Crystal	Space group	Case	Functional	Remark	Result
tetragonal ordered Ag2Te0.5S2.5	#87	-	r²SCAN+rVV10	-	calculated band gap 0.00 eV
orthorhombic TiNb intermetallic	#65	-	r²SCAN	-	formation energy 0.05 eV per atom
Ta2W2O11	R-3m	-	DD-r²SCANH with spin-orbit coupling	-	calculated band gap 5.25 eV
hexagonal zinc molybdenum nitride ZnMoN2	#186	interstitial fluorine (F(i))	r²SCAN	-	binding energy of one added F atom 1.05 eV; volume that one added F atom takes up 8.8 Å³; change of the cell's net moment with one F atom added 0.00 μB
tetragonal platinum telluride Pt8Te	#139	(112) slab	r²SCAN	-	adsorption energy of H by r2SCAN -0.57 eV; adsorption energy of OOH by r2SCAN 3.676 eV; adsorption energy of H less that of OOH by r2SCAN -4.25 eV
Mg3HgS4	P-43m	interstitial C	r²SCAN, against HSE06's band edges	-	defect's donor level, below the conduction-band bottom 1.25 eV; defect's acceptor level, above the valence-band top 2.47 eV; defect's deepest level, from the nearer band edge 1.38 eV
trigonal strontium bismuth sulfide Sr2Bi2S5	#164	-	HSE	-	calculated band gap 1.78 eV
orthorhombic lanthanum germanide La3Ge5	#43	-	r²SCAN	-	density 6.43 g/cm³; energy above competing phases -19 meV/atom; cohesive energy 4.75 eV/atom; states at Fermi level 0.49 per eV per atom
RbAg3Te2	C2/m	(001) surface	r²SCAN	-	surface energy 0.22 J/m²
LaZn2PN4	P3121	-	HSE	-	calculated band gap 3.54 eV
rhombohedral magnesium hafnate (MgHfO3)	#161	(01-15) slab	r²SCAN	-	surface energy 1.90 J/m²
In2Se5	C2	(20-1) surface	r²SCAN+rVV10	-	ionization potential 5.51 eV
tetragonal aluminium orthophosphate (AlPO4)	#82	-	HSE	-	calculated least direct gap 7.81 eV
orthorhombic strontium calcium titanium oxide SrCaTi2O6	#26	(201) slab	r²SCAN	-	surface energy 1.28 J/m²
monoclinic Ti8ON3	#12	-	r²SCAN	-	shear modulus 83 GPa; Young's modulus 217 GPa
orthorhombic TiNi2Cu intermetallic	#59	-	r²SCAN+rVV10	-	volume 11.7 Å³ per atom
Cd(OH)2	P-3m1	-	r²SCAN+rVV10	-	shear modulus 27 GPa; Young's modulus 69 GPa
orthorhombic lanthanum tin oxide La2SnO5	#62	-	r²SCAN	-	mean surface energy of the equilibrium shape 0.91 J/m²; share of the equilibrium shape on its main form of face 53 %; flatness of the equilibrium shape 1.2; elongation of the equilibrium shape 1.22; sphericity of the equilibrium shape 0.88; formation energy of a 5 nm particle -2.910 eV per atom
orthorhombic Zr3GeO	#63	-	r²SCAN	-	bulk modulus 159 GPa
Fe4Al3Si	Im-3m	(101) surface, no spin	r²SCAN	-	surface energy 2.48 J/m²
orthorhombic silver gallate (AgGaO2)	#33	(320) slab	r²SCAN	may be polar	surface energy 1.02 J/m²
Ba2SrTi2O7	I4/mmm	-	HSE	-	formation energy -3.16 eV per atom
trigonal Ti2Re intermetallic	#164	-	r²SCAN+rVV10	-	bulk modulus 195 GPa
ScPt7Ge2	I4/mmm	-	r²SCAN	-	net magnetic moment 0.00 μB per atom